Computed values

Formula; Space group; Case; Theory; Remark; Result
HZO; Cmmm, No. 65; uniaxial strain ε = +1.6% along [001]; DFT-PBEsol; -; "longest distance from O to its first shell of neighbours 2.106 Å; mean transverse strain -0.528 %"
CuSrBaO3; Imm2, No. 44; biaxial ε∥ = -1%, (001) plane; DFT-PBE; -; "longest distance from O to its first shell of neighbours 2.030 Å; strain normal to the (001) plane 0.746 %"
ZnMg3O4; Pmm2, No. 25; -; DFT-PBEsol; -; longest distance from O to its first shell of neighbours 2.116 Å
thenardite (Na2SO4); Fddd; +1.5% biaxial strain in the (001) plane; DFT-PBEsol; -; "longest distance from O to its first shell of neighbours 1.496 Å; strain normal to the (001) plane -0.619 %"
Al2YLaO6; Imm2, No. 44; -; DFT-PBE; -; longest distance from O to its first shell of neighbours 1.949 Å
Ru3PbO8; C2/m, No. 12; uniaxial strain ε = -3% along [001]; DFT-PBEsol; -; "longest distance from O to its first shell of neighbours 2.349 Å; mean transverse strain 1.344 %"
VNbTa2O10; Pm, No. 6; under 1.5 GPa; DFT (r2SCAN); -; "longest distance from O to its first shell of neighbours 2.207 Å; change in volume -0.835 %"
TiGeO4; Cmmm, No. 65; -; DFT-PBEsol; -; longest distance from O to its first shell of neighbours 1.987 Å
Zn2MgO3; Imm2, No. 44; uniaxial strain ε = +1.2% along [001]; DFT-PBEsol; -; "longest distance from O to its first shell of neighbours 1.982 Å; mean transverse strain -0.512 %"
VTi2HfO8; Pmmm, No. 47; uniaxial strain ε = -1% along [001]; DFT-PBE; -; "longest distance from O to its first shell of neighbours 2.053 Å; mean transverse strain 0.133 %"
YBCO (YBa2Cu3O7); -; -; DFT (r2SCAN); -; longest distance from O to its first shell of neighbours 1.956 Å
monoclinic hafnium oxide; P21/c, No. 14; uniaxially strained by +2% along [010], zero transverse strain; DFT-PBE; doubtful; longest distance from O to its first shell of neighbours 2.305 Å
germanium dioxide; C2221, No. 20; biaxial ε∥ = -1%, (001) plane; DFT-PBEsol; -; "longest distance from O to its first shell of neighbours 1.756 Å; strain normal to the (001) plane 0.446 %"
TaNbO5; P2/m; +0.5% biaxial strain in the (100) plane; DFT (r2SCAN); -; "longest distance from O to its first shell of neighbours 2.087 Å; strain normal to the (100) plane -0.356 %"
Ta2SrBaO6; Amm2, No. 38; under 16 GPa; DFT-PBE; -; "longest distance from O to its first shell of neighbours 2.075 Å; change in volume -8.755 %"
MgSnO2; Imma; +1% uniaxial strain along [010]; PBE+D3(BJ); -; "longest distance from O to its first shell of neighbours 2.227 Å; mean transverse strain -0.299 %"
titanium dioxide; Pnma, No. 62; -; DFT-PBEsol; -; longest distance from O to its first shell of neighbours 1.981 Å
VTaO5; Pm, No. 6; under 9 GPa; DFT (LDA); -; "longest distance from O to its first shell of neighbours 2.045 Å; change in volume -8.613 %"
scotlandite (lead sulfite); -; biaxial ε∥ = +2.25%, (010) plane; DFT-PBEsol; -; "longest distance from O to its first shell of neighbours 1.549 Å; strain normal to the (010) plane -1.517 %"
ZnCdO2; Pmc21, No. 26; uniaxial strain ε = +1% along [001]; DFT-PBE; -; "longest distance from O to its first shell of neighbours 2.245 Å; mean transverse strain -0.347 %"
Mn4ZnCdO8; F222, No. 22; -; DFT-PBEsol; -; longest distance from O to its first shell of neighbours 2.203 Å
Rh2O3(III)-type indium oxide; -; biaxial ε∥ = +1.5%, (001) plane; DFT-PBE; -; "longest distance from O to its first shell of neighbours 2.333 Å; strain normal to the (001) plane -1.471 %"
Zr3HfO8; C2/m, No. 12; uniaxial strain ε = -1.5% along [010]; DFT-PBEsol; -; "longest distance from O to its first shell of neighbours 2.104 Å; mean transverse strain 0.511 %"
TiNb2HfO8; Pm, No. 6; under 8 GPa; DFT (r2SCAN); -; "longest distance from O to its first shell of neighbours 2.082 Å; change in volume -3.117 %"
GeSi2O6; C222, No. 21; uniaxial strain ε = +3% along [001]; DFT-PBEsol; -; "longest distance from O to its first shell of neighbours 1.736 Å; mean transverse strain -1.299 %"
CrPdOSe; Pm; -1.5% uniaxial strain along [100]; DFT (LDA); -; "longest distance from O to its first shell of neighbours 2.033 Å; mean transverse strain 0.326 %"
GaAlO3; Cm; -1% biaxial strain in the (100) plane; DFT-PBE; -; "longest distance from O to its first shell of neighbours 2.094 Å; strain normal to the (100) plane 1.143 %"
GaFe2O4; Imma, No. 74; biaxial ε∥ = -0.5%, (100) plane; DFT-PBEsol; -; "longest distance from O to its first shell of neighbours 2.036 Å; strain normal to the (100) plane 0.579 %"
ZrO2; Pca21; -0.5% biaxial strain in the (001) plane; DFT-PBEsol; -; "longest distance from O to its first shell of neighbours 2.242 Å; strain normal to the (001) plane 0.343 %"
MoHfO5; Pmn21, No. 31; under 6 GPa; DFT-PBEsol; -; "longest distance from O to its first shell of neighbours 2.014 Å; change in volume -3.491 %"
AlTiBi2O6; Amm2, No. 38; -; DFT-PBEsol; -; longest distance from O to its first shell of neighbours 2.261 Å
La2SO6; C2/c, No. 15; biaxial ε∥ = +1.6%, (010) plane; DFT-PBE; -; "longest distance from O to its first shell of neighbours 2.453 Å; strain normal to the (010) plane -1.545 %"